DFT results

compound; case; functional; remark; result
β-Si3N4(0001) covered with NH2 (6.0 nm⁻²) and NH (6.0 nm⁻²); band of the antisymmetric C-H stretch of CH3 bonded to C (4 modes per cell) at the reacting site before the step N-Hf(NH2)(NEtMe)2* + NH3 → N-Hf(NH2)2(NEtMe)* + HNEtMe (earlier: Hf(NEtMe)4 binds at N-H and loses NEtMe as HNEtMe, then NH3 replaces the grafted group's NEtMe with NH2, releasing HNEtMe), simulation cell of 1.5 nm²; rev-vdW-DF2; not checked against measurements; out-of-plane IR intensity per cell 26 km/mol
rutile GeO2; Zn at the Ge position (Zn_{Ge}), charge +1, spin 3/2, about C2h symmetry, nucleus: O with 3 Ge at 1.87 to 1.92 Å, 2.54 Å from the atom with the most spin, mean of 4 alike; HSE06 hybrid DFT; -; p-projected spin magnetization within the atom's PAW sphere 0.029 electrons
bixbyite In2O3; C-W pair (C_{O}–W_{In}), global-minimum configuration found for each charge state; r2SCAN meta-GGA; not checked against measurements; "(+3/+1) level relative to the valence band maximum 1.01 eV; shift per unit pressure of the (+3/+1) defect level measured from the valence band edge, E_T − E_V -17 meV/GPa; pressure coefficient of the (+3/+1) transition level relative to the conduction band, as depth below the CBM 51 meV/GPa"
an O vacancy with added 2 F near the interface of SiO2 on 4H-SiC(11-20); 0.6 Å into the amorphous SiO2 from interface 1; HSE06 hybrid DFT; "one site in one model; not checked against measurements"; "total binding energy with respect to 2 isolated F atoms (positive = stable), with the charge state held at 0 8.95 eV; binding energy (positive if bound) relative to 2 free F atoms (Fermi level at the VBM of 4H-SiC) 8.81 eV; binding energy (positive if bound) relative to 2 free F atoms (Fermi level at mid-gap of 4H-SiC) 8.95 eV; binding energy (positive if bound) relative to 2 free F atoms (Fermi level at the CBM of 4H-SiC) 8.95 eV"
amorphous Ta3N5 network; reaction Ta-N + NH3 → Ta-NH2 + H-N of one molecule with one Ta-N bond, for a single typical 2.06 Å bond, target Ta 5-fold coordinated by N, leaving N 4-fold by Ta at 100°, 112° and 134° to the bond; r²SCAN+rVV10; "a learned potential made the glass; other bonds change too; the attacked bond doesn't fully break"; "zero-point correction to E_TS, with the free gas and the empty glass as reference -0.01 eV; zero-point contribution to the energy of reaction (referenced to the isolated molecule and pristine glass) 0.11 eV"
α-cristobalite SiO2(101) surface with 4.9 single silanol groups per nm²; "C atom (in a molecule with no bond to the surface; bonded to 3 H and N; one of 2 alike) of intact adsorbed SiH3(NMe2), areal coverage of 0.61 per square nanometer"; HSE06 ΔSCF on r²SCAN+rVV10 geometries; its lab check passed, but had no case like this; C 1s BE (vs. E_vac of the adsorbate-free surface, one-point calibration to experiment) 291.51 eV
Mn diffusion along the coincidence interface of Cu(111) with two sheets of 2H-MoS2; periodic interface cell with 19:12 surface cells, 6.6° between the lattices, MoS2 strain -0.2% × -0.2%; rev-vdW-DF2; "the same calculation in r2SCAN missed its lab check; an idealized interface"; "energy of substitutional Mn above the most favourable Mn configuration there 0.00 eV; energy of the Mn–vacancy pair on the Cu lattice sites above the Mn ground-state configuration there 0.43 eV; Mn interstitial(cy) energy relative to the Mn ground-state configuration there 0.95 eV"
clean palladium (111) surface; ordered monolayer of the amine C10H6F17N (R-NH2 → RNH2*, R = 1H,1H,2H,2H-perfluorodecyl), 3.05 × 10¹⁴ molecules/cm², 1 per cell; BEEF-vdW on rev-vdW-DF2 geometries; "not checked against measurements; r2SCAN+rVV10's magnetism here may be an artefact"; "average reaction energy per adsorbate (uncoated surface and gas as reference, negative = favourable) -1.23 eV; substrate workfunction (WF) before SAM deposition 5.48 eV"
non-crystalline In-Zn oxide of metal composition In:Zn = 1:2; "O atom (neighbours Zn at 1.87 Å (which has 4 O), Zn at 2.06 Å (4 O), In at 2.17 Å (6 O), Zn at 2.18 Å (4 O); 2.55 Å from the defect) at interstitial H (charge -1; as H on metal; nearest metals Zn at 1.6 Å, Zn at 1.7 Å, In at 2.8 Å, Zn at 2.8 Å and Zn at 3.3 Å)"; r2SCAN meta-GGA; "such values missed their lab check; a learned potential made the glass; usually not the lowest form at this charge"; "¹⁷O NMR quadrupolar coupling parameter C_Q 4.79 MHz; electric field gradient asymmetry parameter 0.62"
reaction CH3CH2I* → CH3CHI* + H* on Ru(0001) precovered with 1.3 DMPD per nm²; 1.59 nm² cell, dmpd: 2,4-dimethylpentadienyl; RPBE//rev-vdW-DF2; "any barrier to entering the layer is left out; only an estimate, as no saddle converged; further bonds break past the saddle"; E_TS − E(gas-phase reactant) 0.93 eV
amorphous TiSi2O6; reaction Si-O + H2O → Si-OH + H-O of one molecule with one Si-O bond, at one 1.66 Å bond picked for a low transition state, with the attacked Si bonded to 4 O, and the leaving O to 1 Si and 1 Ti at an angle of 142° to the bond; transition-state theory on r²SCAN+rVV10; "not checked against measurements; a learned potential made the glass; other bonds change too; the search is unsure in glasses with a metal; rough, as the saddle's unstable mode wasn't resolved; no tunnelling or back reaction"; "log10 of the first-order rate constant in s⁻¹ at 400 °C for a molecule adjacent to the bond 10.2; log10 of the first-order rate constant in s⁻¹ at 900 °C for a molecule adjacent to the bond 11.4"
gas-phase dissociation BMe2(dmp) → BMe2 + dmp; dmp: 3-dimethylaminopropyl; r²SCAN-D4//ωB97X-D3(BJ); not checked against measurements; dissociation energy at 0 K 4.48 eV
tetragonal rutile SnO2; Al-Ga pair (Al_{Sn}–Ga_{Sn}), charge -1, spin 1/2, about Cs symmetry, nucleus: Sn with 6 O at 2.04 to 2.19 Å, 2.19 Å from the atom with the most spin; DD-PBE0 on HSE06 geometries; the isotropic part lacks core polarization; "¹¹⁹Sn isotropic hyperfine parameter 145 MHz; axial component b of the tin-119 hyperfine tensor (A∥ = A_iso + 2b) 7.75 MHz"
five-coordinate site of ScF3(100); reaction Sc(OH)3* → Sc vacancy + Sc(OH)3(g) at a top Sc atom (originally bonded to 5 F), cell area 1.62 nm²; HSE06-D3(BJ)//r²SCAN+rVV10; "not checked against measurements; includes a rearrangement of the surface; the vacancy's form may be peculiar to r2SCAN+rVV10"; desorption energy (E_des) of the etch product 6.05 eV
non-crystalline Ga-Zn oxide of metal composition Ga:Zn = 5:1; "O atom (bonded to 2 Ga and 2 Zn; 3.28 Å from the defect) at an O vacancy holding one H (charge +1; as H on metal; the missing O was bonded to 3 Ga; nearest metals Ga at 1.8 Å, Ga at 2.3 Å, Ga at 3.1 Å, Zn at 3.1 Å and Ga at 3.5 Å)"; HSE06 on r²SCAN geometries; "such values missed their lab check; a learned potential made the glass"; ¹⁷O NMR quadrupolar coupling parameter C_Q -2.50 MHz
Si; Ag on a lattice site (Ag_{Si}), charge +1, spin 1, about Cs symmetry, nucleus: Si with 4 Si at 2.35 to 2.36 Å, 3.75 Å from the atom with the most spin, mean of 2 alike; PBEsol on HSE06 geometries; "the ground state is unsure; the isotropic part lacks core polarization"; "isotropic hyperfine constant a(²⁹Si) -9.19 MHz; ²⁹Si dipolar hyperfine coupling T (A∥ = a_iso + 2T) -2.27 MHz"